Computed values

According to transition-state theory on ωB97M-V//r2SCAN+rVV10, the reaction O-SiH2I* + H2O → O-SiH2(OH)* + HI (co-reactant's ligand exchange; following O-H* + SiH2I2 → O-SiH2I* + HI; the grafted Si is bonded to one O of the surface) on α-cristobalite SiO2(101) surface with a single-silanol density of 4.9 nm⁻² (cell cross-section 1.63 nm² parallel to the surface) (remark: r2SCAN+rVV10 missed its lab check on barriers) has a log10 of the rate constant in s⁻¹ from the adsorbed state at 300 °C of 6.5 and a log10 of the rate constant in s⁻¹ from the adsorbed state at 400 °C of 7.3.